DFT results

Ce5Zn3 (P63/mcm), at the lattice parameters of La5Zn3
functional: PBEsol
magnetic moment: 0.72 μB/atom

Co5Ti (F-43m), biaxially strained by +2.25% in the (001) plane, cell otherwise fixed
functional: r2SCAN
remark: doubtful
magnetic moment: 1.29 μB/atom

Li4NpO5 (I4/m)
functional: PBEsol
magnetic moment: 0.10 μB/atom

BaIrO6Si (P312), at the lattice parameters of BaIrGeO6
functional: TM
magnetic moment: 0.28 μB/atom

F6FeK (R-3)
functional: vdW-DF-cx
magnetic moment: 0.38 μB/atom

gamma′-AlNi3
functional: HSE12s
magnetic moment: 0.34 μB/atom
experiment: saturation moment per atom 0.0563 μB (magnetization measurement)

ErRbS2 (R-3m), at 2 GPa
functional: PBEsol
magnetic moment: 0.75 μB/atom

As6Cu4N12O (I-43m), at 6 GPa
functional: PBEsol
magnetic moment: 0.06 μB/atom

Cu6Fe2S8Sn (P-4m2)
functional: BEEF-vdW
remark: not the ground state
magnetic moment: 0.38 μB/atom

BaFeLaO6Ta (I-4)
functional: r2SCAN
magnetic moment: 0.40 μB/atom

Ti2Co3Ni2Al3 (P4mm), at 2 GPa
functional: PBEsol+SOC
magnetic moment: 0.01 μB/atom

Fe6InGe (P4/mmm)
functional: GAM
magnetic moment: 1.99 μB/atom